First-principles data

Crystal & Space group & Case & Method & Remark & Result \\
\hline
Ru & P63/mmc, hexagonal & migration of a substitutional Mg impurity atom into a neighboring V_Ru, 2.7 Å hop along (1, 1, 0) in fractional coordinates & PBEsol + a wind-force scattering model & the same calculation in r2SCAN missed its lab check; its sign is often wrong in transition metals & wind effective charge–resistivity product K for current along the hop direction (negative if the atom is pushed with the electrons) 35 micro-ohm cm \\
ordered Sc0.125Al0.875N & Cm, monoclinic & Mg at an interstitial site (Mg(i)), alloy with ordered site occupancies, growth conditions best suited to forming the defect, μ_Mg − μ_Mg(elemental) = 0 eV & r2SCAN with HSE06 band edges & a lower state may be missing; not checked against measurements & E_form at the VBM (q = +2) -2.59 eV; formation energy (E_F = E_g/2) 2.75 eV \\
gas-phase reaction e + (CuH)2 → e + CuH⁺ + CuH⁻ & - & - & ωB97M-V//ωB97X-D3(BJ) & not checked against measurements; the double hybrid and the other functionals disagree & thermochemical threshold at 0 K 10.26 eV \\
InGaZnO4 in the amorphous state & - & O atom (bonded to 1 Ga and 3 Zn; 3.55 Å from the defect) at an O vacancy holding two H (charge +2; as one H on metal and a hydroxyl; the missing O was bonded to 3 In and 1 Ga; nearest metals In at 2.1 Å, In at 2.2 Å, Ga at 2.3 Å, In at 2.4 Å and Ga at 3.4 Å) & r2SCAN meta-GGA & such values missed their lab check; a learned potential made the glass & C_Q(¹⁷O) 3.99 MHz; asymmetry parameter η of the electric field gradient tensor 0.70 \\